Relaxed structures from a DFT study of a neutral P atom on Si's site in clean Si(001)-2×1, strained by +1.5% in its plane

They can include metastable forms, forms that only their symmetry keeps from distorting, and reference structures, such as a clean host or a free molecule. Many lattices were held, and may come from another functional. Learned potentials proposed many of the starting structures, and made any amorphous part.

A slab (32 H, 1 P and 223 Si atoms, net moment 1 μB), relaxed in r2SCAN+rVV10 with the first 64 atoms held:
256
Lattice="15.6054 0 0 0 15.6054 0 0 0 30" pbc="T T F"
H 1.144 1.951 6
H 2.758 1.951 6
H 5.045 1.951 6
H 6.659 1.951 6
H 8.946 1.951 6
H 10.56 1.951 6
H 12.848 1.951 6
H 14.462 1.951 6
H 1.144 5.852 6
H 2.758 5.852 6
H 5.045 5.852 6
H 6.659 5.852 6
H 8.946 5.852 6
H 10.56 5.852 6
H 12.848 5.852 6
H 14.462 5.852 6
H 1.144 9.753 6
H 2.758 9.753 6
H 5.045 9.753 6
H 6.659 9.753 6
H 8.946 9.753 6
H 10.56 9.753 6
H 12.848 9.753 6
H 14.462 9.753 6
H 1.144 13.655 6
H 2.758 13.655 6
H 5.045 13.655 6
H 6.659 13.655 6
H 8.946 13.655 6
H 10.56 13.655 6
H 12.848 13.655 6
H 14.462 13.655 6
Si 0 1.951 6.955
Si 3.901 1.951 6.955
Si 7.803 1.951 6.955
Si 11.704 1.951 6.955
Si 0 5.852 6.955
Si 3.901 5.852 6.955
Si 7.803 5.852 6.955
Si 11.704 5.852 6.955
Si 0 9.753 6.955
Si 3.901 9.753 6.955
Si 7.803 9.753 6.955
Si 11.704 9.753 6.955
Si 0 13.655 6.955
Si 3.901 13.655 6.955
Si 7.803 13.655 6.955
Si 11.704 13.655 6.955
Si 0 0 8.3
Si 3.901 0 8.3
Si 7.803 0 8.3
Si 11.704 0 8.3
Si 0 3.901 8.3
Si 3.901 3.901 8.3
Si 7.803 3.901 8.3
Si 11.704 3.901 8.3
Si 0 7.803 8.3
Si 3.901 7.803 8.3
Si 7.803 7.803 8.3
Si 11.704 7.803 8.3
Si 0 11.704 8.3
Si 3.901 11.704 8.3
Si 7.803 11.704 8.3
Si 11.704 11.704 8.3
Si 1.951 0 9.638
Si 5.852 0 9.648
Si 9.754 0 9.638
Si 13.655 0 9.647
Si 1.95 3.901 9.639
Si 5.852 3.902 9.648
Si 9.753 3.901 9.639
Si 13.655 3.901 9.648
Si 1.951 7.803 9.639
Si 5.852 7.803 9.648
Si 9.754 7.803 9.639
Si 13.655 7.803 9.648
Si 1.95 11.704 9.639
Si 5.852 11.705 9.648
Si 9.753 11.704 9.639
Si 13.655 11.705 9.648
Si 1.951 1.95 10.978
Si 9.754 1.95 10.978
Si 13.656 1.95 10.995
Si 5.852 1.951 10.995
Si 1.951 5.852 10.978
Si 5.852 5.852 10.995
Si 9.753 5.852 10.978
Si 13.655 5.852 10.995
Si 1.951 9.753 10.978
Si 5.852 9.754 10.995
Si 9.753 9.753 10.978
Si 13.655 9.754 10.995
Si 1.951 13.655 10.978
Si 5.852 13.655 10.995
Si 9.754 13.655 10.978
Si 13.655 13.656 10.995
Si 0.011 1.948 12.33
Si 3.891 1.95 12.33
Si 7.813 1.949 12.33
Si 11.695 1.95 12.33
Si 0.01 5.851 12.33
Si 3.891 5.851 12.331
Si 7.812 5.852 12.33
Si 11.694 5.851 12.33
Si 0.01 9.753 12.33
Si 3.891 9.754 12.331
Si 7.812 9.753 12.33
Si 11.695 9.754 12.33
Si 0.011 13.656 12.33
Si 3.891 13.656 12.33
Si 7.813 13.655 12.33
Si 11.695 13.655 12.33
Si 0.013 -0.001 13.677
Si 3.885 0 13.675
Si 7.813 -0.001 13.676
Si 11.687 0 13.674
Si 0.018 3.898 13.672
Si 3.89 3.9 13.674
Si 7.82 3.9 13.672
Si 11.695 3.9 13.674
Si 0.01 7.802 13.674
Si 3.883 7.803 13.674
Si 7.811 7.802 13.675
Si 11.685 7.803 13.672
Si 0.018 11.705 13.672
Si 3.891 11.706 13.674
Si 7.82 11.704 13.672
Si 11.695 11.705 13.674
Si 5.847 -0.001 14.992
Si 9.75 -0.001 15.048
Si 13.651 -0.001 14.988
Si 1.954 3.899 15.047
Si 5.857 3.899 14.986
Si 9.758 3.899 15.045
Si 13.662 3.898 14.987
Si 1.945 7.802 15.048
Si 5.845 7.802 14.989
Si 9.748 7.802 15.046
Si 13.648 7.802 14.987
Si 1.954 11.706 15.046
Si 5.857 11.705 14.986
Si 9.758 11.705 15.046
Si 13.662 11.706 14.987
Si 1.95 -0.001 15.051
Si 13.656 1.948 16.321
Si 5.853 1.952 16.322
Si 5.85 5.848 16.318
Si 13.655 5.849 16.317
Si 5.85 9.756 16.318
Si 13.655 9.754 16.317
Si 5.853 13.653 16.322
Si 13.656 13.655 16.321
Si 9.754 1.95 16.402
Si 1.954 1.951 16.407
Si 1.949 5.849 16.4
Si 9.751 5.849 16.399
Si 1.948 9.755 16.4
Si 9.751 9.754 16.399
Si 1.953 13.653 16.406
Si 9.754 13.654 16.403
Si 11.748 1.948 17.704
Si 15.563 1.948 17.706
Si 3.948 1.954 17.71
Si 7.761 1.95 17.706
Si 3.942 5.847 17.701
Si 7.757 5.849 17.701
Si 11.746 5.845 17.698
Si 15.56 5.851 17.703
Si 3.941 9.755 17.701
Si 7.757 9.755 17.701
Si 11.746 9.757 17.698
Si 15.561 9.753 17.704
Si 3.948 13.649 17.71
Si 7.761 13.654 17.707
Si 11.748 13.655 17.704
Si 15.563 13.657 17.706
Si 3.985 -0.001 19.045
Si 11.783 -0.002 19.048
Si 7.723 3.902 19.049
Si 11.738 3.896 19.048
Si 15.522 3.9 19.044
Si 3.98 7.801 19.033
Si 7.759 7.802 19.035
Si 11.786 7.801 19.027
Si 15.572 7.802 19.048
Si 7.723 11.702 19.049
Si 11.738 11.706 19.048
Si 15.521 11.704 19.044
Si 7.767 -0.001 19.05
Si 15.568 -0.001 19.055
Si 3.943 3.905 19.059
Si 3.942 11.698 19.058
Si 9.783 7.801 20.234
Si 1.917 3.9 20.262
Si 9.725 3.893 20.27
Si 1.985 7.8 20.261
Si 1.917 11.701 20.262
Si 9.726 11.71 20.271
Si 1.984 15.603 20.263
Si 9.782 15.604 20.267
Si 5.879 0 20.513
Si 13.677 -0.001 20.518
Si 5.834 3.911 20.526
Si 13.624 3.896 20.51
Si 5.869 7.802 20.497
Si 13.675 7.802 20.5
Si 5.833 11.692 20.526
Si 13.624 11.707 20.51
Si 9.732 5.859 21.542
Si 9.733 9.742 21.542
Si 1.946 1.949 21.574
Si 9.748 1.944 21.586
Si 1.952 5.85 21.576
Si 1.952 9.75 21.575
Si 1.946 13.651 21.574
Si 9.748 13.659 21.586
Si 13.647 1.95 21.911
Si 5.847 1.951 21.903
Si 5.863 5.874 21.912
Si 13.662 5.855 21.89
Si 5.863 9.728 21.911
Si 13.661 9.749 21.89
Si 5.846 13.653 21.903
Si 13.647 13.653 21.912
Si 11.573 1.838 23.127
Si 3.774 1.851 23.112
Si 0.119 2.051 23.116
Si 7.913 2.059 23.119
Si 0.121 5.747 23.115
Si 7.968 5.885 23.078
Si 11.568 5.878 23.066
Si 3.783 5.958 23.117
Si 3.782 9.646 23.115
Si 7.968 9.718 23.078
Si 11.568 9.727 23.066
Si 0.122 9.853 23.113
Si 7.912 13.543 23.118
Si 0.119 13.551 23.115
Si 3.774 13.755 23.113
Si 11.573 13.766 23.128
Si 0.996 -0.001 23.844
Si 2.902 3.906 23.842
Si 10.662 3.872 23.836
Si 0.994 7.8 23.844
Si 2.903 11.7 23.842
Si 10.66 11.732 23.837
Si 8.791 15.603 23.861
Si 10.731 7.802 24.159
P 8.444 7.802 24.308
Si 8.448 3.97 24.447
Si 8.446 11.633 24.447
Si 3.222 0 24.521
Si 11.016 -0.001 24.535
Si 0.674 3.9 24.527
Si 3.217 7.803 24.527
Si 0.676 11.701 24.524

A slab (32 H, 1 P and 223 Si atoms, net moment 1 μB), relaxed in r2SCAN+rVV10 with the first 64 atoms held:
256
Lattice="15.6054 0 0 0 15.6054 0 0 0 30" pbc="T T F"
H 1.144 1.951 6
H 2.758 1.951 6
H 5.045 1.951 6
H 6.659 1.951 6
H 8.946 1.951 6
H 10.56 1.951 6
H 12.848 1.951 6
H 14.462 1.951 6
H 1.144 5.852 6
H 2.758 5.852 6
H 5.045 5.852 6
H 6.659 5.852 6
H 8.946 5.852 6
H 10.56 5.852 6
H 12.848 5.852 6
H 14.462 5.852 6
H 1.144 9.753 6
H 2.758 9.753 6
H 5.045 9.753 6
H 6.659 9.753 6
H 8.946 9.753 6
H 10.56 9.753 6
H 12.848 9.753 6
H 14.462 9.753 6
H 1.144 13.655 6
H 2.758 13.655 6
H 5.045 13.655 6
H 6.659 13.655 6
H 8.946 13.655 6
H 10.56 13.655 6
H 12.848 13.655 6
H 14.462 13.655 6
Si 0 1.951 6.955
Si 3.901 1.951 6.955
Si 7.803 1.951 6.955
Si 11.704 1.951 6.955
Si 0 5.852 6.955
Si 3.901 5.852 6.955
Si 7.803 5.852 6.955
Si 11.704 5.852 6.955
Si 0 9.753 6.955
Si 3.901 9.753 6.955
Si 7.803 9.753 6.955
Si 11.704 9.753 6.955
Si 0 13.655 6.955
Si 3.901 13.655 6.955
Si 7.803 13.655 6.955
Si 11.704 13.655 6.955
Si 0 0 8.3
Si 3.901 0 8.3
Si 7.803 0 8.3
Si 11.704 0 8.3
Si 0 3.901 8.3
Si 3.901 3.901 8.3
Si 7.803 3.901 8.3
Si 11.704 3.901 8.3
Si 0 7.803 8.3
Si 3.901 7.803 8.3
Si 7.803 7.803 8.3
Si 11.704 7.803 8.3
Si 0 11.704 8.3
Si 3.901 11.704 8.3
Si 7.803 11.704 8.3
Si 11.704 11.704 8.3
Si 1.951 0 9.638
Si 5.852 0 9.647
Si 9.753 0 9.638
Si 13.655 0 9.647
Si 1.951 3.901 9.639
Si 5.852 3.901 9.648
Si 9.754 3.901 9.639
Si 13.655 3.901 9.648
Si 1.95 7.803 9.639
Si 5.852 7.803 9.648
Si 9.753 7.803 9.639
Si 13.655 7.803 9.648
Si 1.951 11.704 9.639
Si 5.852 11.705 9.648
Si 9.754 11.704 9.639
Si 13.655 11.704 9.648
Si 13.655 1.95 10.995
Si 1.951 1.95 10.978
Si 5.853 1.951 10.995
Si 9.754 1.95 10.978
Si 1.951 5.852 10.978
Si 5.853 5.852 10.994
Si 9.755 5.852 10.978
Si 13.655 5.852 10.995
Si 1.951 9.754 10.979
Si 5.853 9.754 10.995
Si 9.754 9.754 10.978
Si 13.655 9.754 10.995
Si 1.951 13.655 10.978
Si 5.852 13.655 10.995
Si 9.754 13.655 10.978
Si 13.655 13.655 10.995
Si 0.011 1.949 12.33
Si 11.695 1.95 12.33
Si 3.892 1.95 12.33
Si 7.813 1.95 12.33
Si 0.01 5.851 12.33
Si 3.893 5.853 12.33
Si 7.814 5.851 12.33
Si 11.695 5.852 12.33
Si 0.01 9.754 12.331
Si 3.892 9.754 12.33
Si 7.813 9.754 12.33
Si 11.695 9.754 12.33
Si 0.01 13.656 12.33
Si 3.892 13.656 12.33
Si 7.813 13.655 12.33
Si 11.695 13.656 12.33
Si 0.018 0 13.676
Si 3.891 0 13.675
Si 7.821 0 13.673
Si 11.695 0 13.676
Si 0.011 3.899 13.674
Si 3.885 3.901 13.672
Si 7.813 3.9 13.674
Si 11.687 3.901 13.672
Si 0.017 7.802 13.673
Si 3.892 7.804 13.674
Si 7.822 7.802 13.673
Si 11.695 7.803 13.675
Si 0.01 11.706 13.674
Si 3.884 11.706 13.673
Si 7.812 11.705 13.674
Si 11.686 11.705 13.673
Si 1.956 0 15.049
Si 5.858 0.001 14.988
Si 9.758 0 15.047
Si 13.661 0 14.992
Si 1.948 3.9 15.046
Si 5.847 3.9 14.988
Si 9.75 3.899 15.046
Si 13.65 3.899 14.987
Si 1.955 7.803 15.046
Si 5.859 7.803 14.987
Si 9.758 7.803 15.047
Si 13.661 7.803 14.99
Si 1.947 11.706 15.046
Si 5.847 11.706 14.989
Si 9.749 11.706 15.046
Si 13.649 11.707 14.987
Si 5.853 1.95 16.321
Si 13.654 1.951 16.323
Si 13.656 5.849 16.318
Si 5.853 5.852 16.318
Si 5.853 9.754 16.319
Si 13.656 9.757 16.318
Si 5.852 13.657 16.321
Si 13.653 13.655 16.323
Si 9.754 1.95 16.403
Si 1.953 1.952 16.404
Si 1.951 5.851 16.398
Si 9.756 5.85 16.399
Si 1.951 9.755 16.399
Si 9.755 9.755 16.4
Si 1.952 13.654 16.404
Si 9.753 13.655 16.403
Si 3.947 1.948 17.707
Si 7.76 1.948 17.705
Si 11.746 1.948 17.707
Si 15.564 1.953 17.705
Si 7.762 5.849 17.701
Si 11.749 5.847 17.701
Si 15.564 5.849 17.702
Si 3.944 5.851 17.7
Si 3.944 9.753 17.7
Si 7.762 9.757 17.701
Si 11.749 9.758 17.701
Si 15.564 9.756 17.703
Si 3.946 13.656 17.707
Si 7.759 13.657 17.705
Si 11.745 13.657 17.707
Si 15.563 13.653 17.705
Si 15.521 0 19.042
Si 3.987 3.903 19.044
Si 7.767 3.9 19.047
Si 11.782 3.898 19.049
Si 3.933 7.802 19.04
Si 7.729 7.802 19.036
Si 11.753 7.802 19.032
Si 15.526 7.802 19.039
Si 3.987 11.702 19.044
Si 7.766 11.706 19.048
Si 11.781 11.706 19.05
Si 3.937 -0.001 19.055
Si 7.724 0 19.051
Si 11.733 0 19.055
Si 15.57 3.902 19.052
Si 15.569 11.703 19.053
Si 9.741 7.803 20.242
Si 1.915 0 20.263
Si 9.72 0 20.28
Si 1.986 3.9 20.262
Si 9.778 3.881 20.27
Si 1.918 7.802 20.26
Si 1.986 11.705 20.262
Si 9.777 11.723 20.27
Si 5.826 -0.001 20.516
Si 13.627 0 20.509
Si 5.884 3.901 20.513
Si 13.68 3.899 20.515
Si 5.825 7.801 20.491
Si 13.632 7.802 20.503
Si 5.883 11.703 20.514
Si 13.68 11.706 20.516
Si 9.777 5.85 21.535
Si 9.777 9.754 21.536
Si 9.744 1.945 21.596
Si 1.949 1.951 21.575
Si 1.952 5.852 21.573
Si 1.953 9.753 21.573
Si 1.949 13.655 21.576
Si 9.745 13.66 21.594
Si 13.653 1.947 21.904
Si 5.853 1.952 21.907
Si 5.846 5.865 21.892
Si 13.658 5.858 21.898
Si 5.846 9.738 21.891
Si 13.658 9.746 21.898
Si 5.854 13.651 21.907
Si 13.653 13.659 21.904
Si 7.956 5.939 23.038
Si 7.955 9.664 23.038
Si 0.12 1.845 23.115
Si 7.917 1.859 23.127
Si 3.778 2.05 23.112
Si 11.582 2.038 23.114
Si 3.779 5.749 23.117
Si 11.571 5.741 23.088
Si 0.124 5.953 23.114
Si 0.124 9.649 23.114
Si 3.78 9.851 23.116
Si 11.571 9.865 23.088
Si 3.78 13.551 23.114
Si 11.581 13.57 23.113
Si 7.918 13.746 23.126
Si 0.12 13.755 23.115
Si 10.694 0.002 23.828
Si 0.998 3.897 23.842
Si 8.807 3.903 23.844
Si 2.901 7.8 23.846
Si 10.771 7.803 23.807
Si 0.998 11.702 23.842
Si 8.806 11.7 23.843
Si 2.903 15.602 23.844
P 8.549 7.802 24.302
Si 8.475 0 24.528
Si 3.225 3.897 24.526
Si 11.029 3.9 24.504
Si 0.676 7.801 24.529
Si 3.224 11.702 24.523
Si 11.028 11.707 24.501
Si 0.677 15.603 24.528

A slab (32 H, 1 P and 223 Si atoms, net moment 1 μB), relaxed in r2SCAN+rVV10 with the first 64 atoms held:
256
Lattice="15.6054 0 0 0 15.6054 0 0 0 30" pbc="T T F"
H 1.144 1.951 6
H 2.758 1.951 6
H 5.045 1.951 6
H 6.659 1.951 6
H 8.946 1.951 6
H 10.56 1.951 6
H 12.848 1.951 6
H 14.462 1.951 6
H 1.144 5.852 6
H 2.758 5.852 6
H 5.045 5.852 6
H 6.659 5.852 6
H 8.946 5.852 6
H 10.56 5.852 6
H 12.848 5.852 6
H 14.462 5.852 6
H 1.144 9.753 6
H 2.758 9.753 6
H 5.045 9.753 6
H 6.659 9.753 6
H 8.946 9.753 6
H 10.56 9.753 6
H 12.848 9.753 6
H 14.462 9.753 6
H 1.144 13.655 6
H 2.758 13.655 6
H 5.045 13.655 6
H 6.659 13.655 6
H 8.946 13.655 6
H 10.56 13.655 6
H 12.848 13.655 6
H 14.462 13.655 6
Si 0 1.951 6.955
Si 3.901 1.951 6.955
Si 7.803 1.951 6.955
Si 11.704 1.951 6.955
Si 0 5.852 6.955
Si 3.901 5.852 6.955
Si 7.803 5.852 6.955
Si 11.704 5.852 6.955
Si 0 9.753 6.955
Si 3.901 9.753 6.955
Si 7.803 9.753 6.955
Si 11.704 9.753 6.955
Si 0 13.655 6.955
Si 3.901 13.655 6.955
Si 7.803 13.655 6.955
Si 11.704 13.655 6.955
Si 0 0 8.3
Si 3.901 0 8.3
Si 7.803 0 8.3
Si 11.704 0 8.3
Si 0 3.901 8.3
Si 3.901 3.901 8.3
Si 7.803 3.901 8.3
Si 11.704 3.901 8.3
Si 0 7.803 8.3
Si 3.901 7.803 8.3
Si 7.803 7.803 8.3
Si 11.704 7.803 8.3
Si 0 11.704 8.3
Si 3.901 11.704 8.3
Si 7.803 11.704 8.3
Si 11.704 11.704 8.3
Si 1.95 0 9.639
Si 5.852 -0.001 9.648
Si 9.753 0 9.639
Si 13.655 -0.001 9.647
Si 1.951 3.901 9.639
Si 5.852 3.901 9.648
Si 9.754 3.901 9.639
Si 13.655 3.901 9.647
Si 1.95 7.803 9.639
Si 5.852 7.802 9.648
Si 9.753 7.803 9.639
Si 13.654 7.803 9.647
Si 1.95 11.704 9.639
Si 5.852 11.703 9.648
Si 9.754 11.704 9.639
Si 13.655 11.704 9.647
Si 5.852 1.95 10.995
Si 1.949 1.95 10.979
Si 9.754 1.95 10.978
Si 13.654 1.95 10.994
Si 1.949 5.852 10.979
Si 5.852 5.851 10.995
Si 9.754 5.852 10.978
Si 13.654 5.852 10.994
Si 1.949 9.754 10.979
Si 5.852 9.753 10.995
Si 9.754 9.753 10.978
Si 13.654 9.753 10.994
Si 1.949 13.655 10.98
Si 5.853 13.654 10.995
Si 9.755 13.654 10.979
Si 13.655 13.654 10.995
Si 0.008 1.95 12.331
Si 3.891 1.949 12.33
Si 7.813 1.949 12.33
Si 11.695 1.95 12.33
Si 0.008 5.851 12.331
Si 3.892 5.852 12.33
Si 7.813 5.851 12.33
Si 11.695 5.853 12.33
Si 0.007 9.753 12.331
Si 3.891 9.753 12.329
Si 7.814 9.754 12.33
Si 11.695 9.754 12.33
Si 0.008 13.654 12.333
Si 3.891 13.655 12.329
Si 7.814 13.653 12.33
Si 11.697 13.655 12.33
Si 0.014 0.001 13.677
Si 3.891 -0.001 13.674
Si 11.695 0 13.675
Si 0.007 3.9 13.675
Si 3.883 3.901 13.672
Si 7.813 3.9 13.674
Si 11.686 3.901 13.673
Si 0.016 7.802 13.674
Si 3.892 7.803 13.673
Si 7.822 7.802 13.672
Si 11.696 7.803 13.675
Si 0.007 11.702 13.677
Si 3.883 11.704 13.672
Si 7.814 11.703 13.675
Si 11.688 11.704 13.673
Si 7.822 15.604 13.673
Si 13.657 0.002 14.996
Si 1.945 3.899 15.045
Si 5.846 3.899 14.988
Si 9.75 3.9 15.046
Si 13.647 3.901 14.991
Si 1.954 7.802 15.045
Si 5.859 7.803 14.986
Si 9.759 7.804 15.046
Si 13.659 7.803 14.993
Si 1.946 11.702 15.046
Si 5.846 11.705 14.987
Si 9.752 11.706 15.046
Si 13.647 11.704 14.994
Si 1.953 15.604 15.045
Si 5.858 15.602 14.986
Si 9.759 15.603 15.046
Si 5.852 1.947 16.318
Si 13.648 1.955 16.329
Si 5.854 5.852 16.316
Si 13.652 5.851 16.324
Si 5.854 9.754 16.318
Si 13.655 9.754 16.327
Si 5.853 13.654 16.321
Si 13.649 13.655 16.327
Si 1.948 1.949 16.4
Si 9.755 1.948 16.4
Si 1.949 5.851 16.397
Si 9.756 5.852 16.399
Si 1.953 9.751 16.401
Si 9.758 9.755 16.4
Si 1.946 13.653 16.399
Si 9.756 13.654 16.403
Si 3.943 1.943 17.7
Si 7.762 1.943 17.698
Si 11.739 1.952 17.716
Si 15.562 1.952 17.705
Si 3.944 5.852 17.696
Si 7.763 5.853 17.699
Si 11.744 5.853 17.709
Si 15.563 5.852 17.703
Si 3.948 9.75 17.703
Si 7.764 9.764 17.697
Si 11.746 9.757 17.711
Si 15.567 9.757 17.705
Si 3.939 13.653 17.697
Si 7.762 13.653 17.704
Si 11.743 13.657 17.715
Si 15.56 13.654 17.706
Si 15.513 0.001 19.046
Si 3.98 3.9 19.032
Si 7.772 3.896 19.033
Si 15.57 3.903 19.05
Si 3.941 7.795 19.047
Si 7.733 7.81 19.031
Si 15.53 7.803 19.042
Si 3.984 11.704 19.038
Si 3.927 15.598 19.045
Si 7.724 15.602 19.046
Si 11.73 0.003 19.062
Si 11.775 3.907 19.059
Si 11.745 7.803 19.052
Si 7.774 11.706 19.052
Si 11.78 11.706 19.058
Si 15.569 11.705 19.054
Si 1.988 3.899 20.259
Si 9.764 3.896 20.282
Si 1.926 7.8 20.264
Si 9.724 7.839 20.264
Si 1.986 11.704 20.259
Si 9.782 11.715 20.284
Si 1.909 15.601 20.261
Si 9.715 15.603 20.283
Si 13.621 0.004 20.52
Si 5.886 3.876 20.484
Si 13.683 3.902 20.512
Si 5.844 7.815 20.498
Si 13.637 7.811 20.508
Si 5.878 11.704 20.5
Si 13.682 11.707 20.519
Si 5.817 15.587 20.498
Si 9.782 5.881 21.537
Si 1.943 1.948 21.57
Si 9.736 1.948 21.595
Si 1.984 5.847 21.574
Si 1.958 9.753 21.572
Si 9.759 9.77 21.595
Si 1.946 13.651 21.577
Si 9.746 13.66 21.595
Si 5.878 5.836 21.85
Si 5.829 1.933 21.877
Si 13.644 1.957 21.909
Si 13.671 5.859 21.886
Si 5.855 9.76 21.891
Si 13.658 9.753 21.908
Si 5.852 13.645 21.899
Si 13.647 13.659 21.908
P 7.97 5.89 22.985
Si 7.876 1.817 23.1
Si 0.118 1.851 23.116
Si 3.772 2.044 23.102
Si 11.565 2.052 23.118
Si 3.822 5.744 23.129
Si 11.587 5.789 23.087
Si 0.144 5.95 23.109
Si 0.131 9.65 23.111
Si 7.916 9.627 23.097
Si 3.789 9.858 23.106
Si 11.588 9.862 23.122
Si 3.78 13.548 23.11
Si 11.576 13.564 23.121
Si 7.917 13.728 23.118
Si 0.117 13.754 23.117
Si 8.805 3.867 23.685
Si 10.693 0.003 23.82
Si 1.014 3.896 23.841
Si 2.93 7.802 23.836
Si 10.713 7.816 23.81
Si 1.002 11.705 23.843
Si 8.796 11.668 23.817
Si 2.902 15.597 23.839
Si 0.676 -0.001 24.524
Si 3.245 3.888 24.528
Si 10.983 3.945 24.487
Si 8.443 7.715 24.484
Si 0.704 7.798 24.518
Si 3.231 11.702 24.524
Si 11.015 11.709 24.521
Si 8.47 15.592 24.523
